{"compound": "Hf2Mo3Si", "space_group": "P63/mmc", "system": "(11-23) surface", "method": "r2SCAN", "surface energy γ [J/m^2]": 2.64}
{"compound": "As₂GeLi₂", "space_group": "No. 43", "method": "r²SCAN+rVV10", "volume [A^3/atom]": 20.2}
{"compound": "Sn5P12S5", "space_group": "Pm", "method": "HSE06", "calculated energy band gap [eV]": 0.60}
{"compound": "Ho₆O₁₂Re", "space_group": "No. 148", "method": "r2SCAN", "remark": "4f moments left out; the magnetic order is undecided", "max. atomic moment [μ_B]": 0.46, "volume magnetization μ0M [T]": 0.05, "energy change from FM to the most stable non-FM ordering [meV per magnetic atom]": 0.0}
{"compound": "KMo2O4", "space_group": "P-1", "method": "HSE06", "calculated smallest direct gap [eV]": 1.06, "density [g/cm^3]": 5.25, "decomposition energy (negative if stable) [meV/atom]": 5}
{"compound": "Sn3SbAs2", "space_group": "I4/mmm", "system": "(310) surface", "method": "r²SCAN+rVV10", "E_vac − EF [eV]": 4.54}
{"compound": "SbOF (antimony(III) oxide fluoride)", "space_group": "No. 14", "method": "r²SCAN+rVV10 with the gap of HSE06, with independent particles", "k (film, λ = 193 nm)": 0.75, "thin-film refractive index (n) at λ = 193 nm": 2.30}
{"compound": "Ca₂La₂Li₁₂Te₃", "space_group": "No. 166", "method": "r2SCAN", "principal plasma energy ratio ħω_p,mid/ħω_p,max": 1, "α_sol (flat surface) [%]": 42, "luminous transmittance in daylight (10 nm film) [%]": 75, "plasmonic FOM (−Re ε/Im ε) at 800 nm": 2.37, "reflectivity at 800 nm [%]": 78, "absolute reflectance anisotropy between polarizations at 800 nm [points]": 5}
{"compound": "SeTe₂Zr", "space_group": "No. 11", "method": "r²SCAN+D4", "volume [A^3/atom]": 28.4}
{"compound": "MgMnSe₂", "space_group": "No. 115", "method": "r2SCAN", "G [GPa]": 16, "modulus of elasticity in tension [GPa]": 45}
{"compound": "Mo₄N₈Zn₂Zr", "space_group": "No. 13", "method": "r2SCAN", "density [g/cm^3]": 7.58, "decomposition energy (negative if stable) [meV/atom]": -51, "cohesive energy per atom [eV per atom]": 5.38}
{"compound": "Rh₈Si₃Zn (010)", "space_group": "No. 6", "method": "r2SCAN", "surface energy γ [J/m^2]": 2.12}
{"compound": "Al₃Sr (131)", "space_group": "No. 63", "method": "r2SCAN", "surface energy γ [J/m^2]": 0.86}
{"compound": "HfOZr", "space_group": "No. 65", "method": "r2SCAN", "density [g/cm^3]": 10.05, "decomposition energy (negative if stable) [meV/atom]": 99, "cohesive energy per atom [eV per atom]": 6.82, "electronic DOS g(EF) [per eV per atom]": 0.41}
{"compound": "C₃Mo₂Sc₂ (101)", "space_group": "No. 12", "method": "r2SCAN", "E_vac − EF [eV]": 3.80}
{"compound": "K2Li2SrBi2", "space_group": "R-3m", "method": "G0W0@r²SCAN (with r²SCAN's spin-orbit coupling added)", "calculated min. direct gap (G0W0, incl. SOC) [eV]": 0.96, "calculated minimum direct gap minus fundamental gap from G0W0 with spin-orbit coupling [eV]": 0.11}